{"formula": "amorphous In-Ga oxide (In:Ga = 1:2)", "case": "O atom (bonded to 1 In and 2 Ga; 2.67 Å from the defect) at an O vacancy holding two H (charge +2; as one H on metal and a hydroxyl; the missing O was bonded to 3 Ga; nearest metals Ga at 1.8 Å, Ga at 2.3 Å, Ga at 2.7 Å, Ga at 3.0 Å and Ga at 3.0 Å)", "xc": "r²SCAN", "remark": "not checked against measurements; a learned potential made the glass; without the cell's charged background, about 0.2 eV higher per unit of positive charge; with the core hole its sign may differ", "initial-state O 1s binding energy relative to the average for oxygen in the defect-free film [eV]": -0.12, "initial-state oxygen 1s core-electron binding energy minus that of the same atom without the defect [eV]": 0.28}
{"formula": "amorphous oxide of Ga and Zn in the atomic ratio 5:1", "case": "O atom (neighbours Ga at 1.80 Å (which has 3 O), Ga at 1.90 Å (4 O), Ga at 1.92 Å (5 O); 2.82 Å from the defect) at an O vacancy holding one H (charge +1; as H on metal; the missing O was bonded to 3 Ga; nearest metals Ga at 1.7 Å, Ga at 1.8 Å, Ga at 2.6 Å, Ga at 3.3 Å and Ga at 3.4 Å)", "xc": "r²SCAN", "remark": "not checked against measurements; a learned potential made the glass; includes a lasting rearrangement of the glass; without the cell's charged background, about 0.2 eV higher per unit of positive charge; with the core hole its sign may differ", "initial-state O 1s binding energy relative to the average for oxygen in the defect-free film [eV]": 0.51, "initial-state oxygen 1s core-electron binding energy minus that of the same atom without the defect [eV]": 0.52}
{"formula": "amorphous In-Ga-Zn oxide (In:Ga:Zn = 3:2:1)", "case": "O atom (bonded to 2 In and 2 Ga; to 2 In and 1 Ga without the defect; 2.86 Å from the defect) at an O vacancy holding one H (charge -1; as H on metal; the missing O was bonded to 2 In, 1 Ga and 1 Zn; nearest metals Zn at 1.8 Å, Ga at 2.0 Å, In at 2.2 Å, In at 2.6 Å and In at 3.3 Å)", "xc": "r²SCAN", "remark": "not checked against measurements; a learned potential made the glass; it may ionize in a larger cell; metals trap two of the electrons, and in HSE06 such forms are almost never as stable as charge +1; includes a lasting rearrangement of the glass; without the cell's charged background, about 0.2 eV higher per unit of positive charge; with the core hole its sign may differ", "initial-state O 1s binding energy relative to the average for oxygen in the defect-free film [eV]": -0.05, "initial-state oxygen 1s core-electron binding energy minus that of the same atom without the defect [eV]": 0.03}
{"formula": "amorphous oxide of In and Ga in the atomic ratio 1:5", "case": "O atom (bonded to 1 In and 2 Ga; 3.31 Å from the defect) at interstitial H (charge -1; as a hydroxyl; nearest metals Ga at 2.6 Å, Ga at 2.6 Å, Ga at 2.7 Å, Ga at 2.8 Å and Ga at 3.0 Å)", "xc": "r²SCAN", "remark": "not checked against measurements; a learned potential made the glass; metals trap two of the electrons, and in HSE06 such forms are almost never as stable as charge +1; includes a lasting rearrangement of the glass; without the cell's charged background, about 0.2 eV higher per unit of positive charge; with the core hole its sign may differ", "initial-state O 1s binding energy relative to the average for oxygen in the defect-free film [eV]": 0.34, "initial-state oxygen 1s core-electron binding energy minus that of the same atom without the defect [eV]": 0.07}
{"formula": "amorphous oxide of In and Zn in the atomic ratio 2:1", "case": "O atom (bonded to 4 In; to 3 In without the defect; 3.72 Å from the defect) at an O vacancy (charge +2; the missing O was bonded to 4 In; nearest metals In at 2.4 Å, In at 2.4 Å, In at 2.7 Å, In at 2.9 Å and Zn at 3.6 Å)", "xc": "r²SCAN", "remark": "not checked against measurements; a learned potential made the glass; without the cell's charged background, about 0.2 eV higher per unit of positive charge; with the core hole its sign may differ", "initial-state O 1s binding energy relative to the average for oxygen in the defect-free film [eV]": 0.52, "initial-state oxygen 1s core-electron binding energy minus that of the same atom without the defect [eV]": 0.34}
{"formula": "amorphous In-Ga-Zn oxide (In:Ga:Zn = 2:3:1)", "case": "O atom (bonded to 2 In and 1 Ga; 2.75 Å from the defect) at an O vacancy with one H 2.9 Å away (charge -1; as H on metal; the missing O was bonded to 2 In and 2 Ga; the metals nearest to the vacant site are Zn at 0.9 Å, In at 2.2 Å, In at 2.4 Å, Ga at 2.6 Å and Zn at 3.4 Å)", "xc": "r²SCAN", "remark": "not checked against measurements; a learned potential made the glass; metals trap two of the electrons, and in HSE06 such forms are almost never as stable as charge +1; without the cell's charged background, about 0.2 eV higher per unit of positive charge; with the core hole its sign may differ", "initial-state O 1s binding energy relative to the average for oxygen in the defect-free film [eV]": -0.43, "initial-state oxygen 1s core-electron binding energy minus that of the same atom without the defect [eV]": 0.10}